Calculated properties

compound & symmetry & theory & result \\
\hline
Ba$_{2}$Pd(AsO$_{4}$)$_{2}$ & C2/m & r2SCAN & atomic volume 17.6 A^3/atom \\
MnScSe3 & C2/m & r2SCAN & distance to the convex hull 99 meV per atom; cohesive energy 4.25 eV atom⁻¹; D$_{calc}$ 4.85 g cm⁻³ \\